Calculated properties

crystal & space group & system & theory & density of states within about 0.4 eV of the Fermi level [states/eV per atom] \\
\hline
SrCa3Zn2 & P4mm & Al substituting for Zn (next to 4 Ca and 4 Sr), 1 in 8 & OFR2 & 0.814 \\
TaW3Se8 & P-6m2, No. 187 & - & GFN1-xTB (tight binding) & 0.322 \\